DFT results

According to DFT (PBEsol), CoV2 [Fm-3m] has a mean density of states in a window of roughly ±0.2 eV centred on E_F of 1.738 states/eV per atom and a Fermi-surface average of v_F of 2.303 10⁵ m/s.
At the WC level, Co3Ni4Ag [P2/m] (on the lattice of Co3Ni4Cu) shows a mean density of states in a window of roughly ±0.2 eV centred on E_F of 1.213 states/eV per atom, a spin polarization P close to the Fermi level of -73.17 % and a maximum atom-resolved spin moment of 1.707 Bohr magnetons.
According to vdW-DF2, Lu [P63/mmc, hexagonal] (at a pressure of 4 GPa) has a mean density of states in a window of roughly ±0.2 eV centred on E_F of 1.678 states/eV per atom.
At the revPBE level, BaAl4 [I4/mmm] (at 2 GPa) shows a mean density of states in a window of roughly ±0.2 eV centred on E_F of 0.264 states/eV per atom.
At the DFT (PBE) level, CoNiSi2 [Pmn21, orthorhombic] ((001) biaxial strain, ε_∥ = +2%, ε_⊥ = 0) shows a mean density of states in a window of roughly ±0.2 eV centred on E_F of 0.349 states/eV per atom.
According to DFT (PBE), a two-dimensional crystal of TiCl2 has a mean density of states in a window of roughly ±0.2 eV centred on E_F of 0.711 states/eV per atom and an average in-plane Young's modulus of the sheet of 53.31 N/m.
According to DFT (PBEsol), LuTiSO6 [P312] has a mean density of states in a window of roughly ±0.2 eV centred on E_F of 0.472 states/eV per atom.
At the DFT (PBEsol) level, Ru [Im-3m, cubic] shows a mean density of states in a window of roughly ±0.2 eV centred on E_F of 1.893 states/eV per atom, a Fermi-surface average of v_F of 3.779 10⁵ m/s and a structural energy difference ΔE relative to the hcp phase of 661.2 meV/atom.
According to DFT (PBE), FeSi [Pm-3m] (remark: doubtful) has a mean density of states in a window of roughly ±0.2 eV centred on E_F of 0.224 states/eV per atom.
At the vdW-DF2 level, HfLiGe [I4/mmm] shows a mean density of states in a window of roughly ±0.2 eV centred on E_F of 0.357 states/eV per atom.
At the DFT (r2SCAN) level, AuGaAl2Sb4 [Cm, monoclinic] shows a mean density of states in a window of roughly ±0.2 eV centred on E_F of 0.374 states/eV per atom.
At the PW91 level, Li3BiAs2Cl2 [Fmm2] (at 3 GPa) (remark: doubtful) shows a mean density of states in a window of roughly ±0.2 eV centred on E_F of 0.231 states/eV per atom.
At the DFT-LDA level, SrCaZrVO6 [Pmmm, orthorhombic] shows a mean density of states in a window of roughly ±0.2 eV centred on E_F of 0.272 states/eV per atom, a spin polarization P close to the Fermi level of 78.92 % and a maximum atom-resolved spin moment of 0.783 Bohr magnetons.
At the r2SCAN+rVV10 level, CdIn2GeO6 [P-6m2, hexagonal] (at a pressure of 5 GPa) shows a mean density of states in a window of roughly ±0.2 eV centred on E_F of 0.073 states/eV per atom.
According to DFT (PBE), BaPbP [P-6m2] has a mean density of states in a window of roughly ±0.2 eV centred on E_F of 0.375 states/eV per atom and a Fermi-surface average of v_F of 5.917 10⁵ m/s.
According to revPBE+D3(BJ), B2 MgAu [Pm-3m] (+3% biaxial strain in the (111) plane, other dimensions held) has a mean density of states in a window of roughly ±0.2 eV centred on E_F of 0.286 states/eV per atom, a Fermi-surface average of v_F of 13.30 10⁵ m/s, a strain-induced change in total energy of 20.75 meV/atom and an average in-plane normal stress (+ tensile, − compressive) of 6.115 GPa.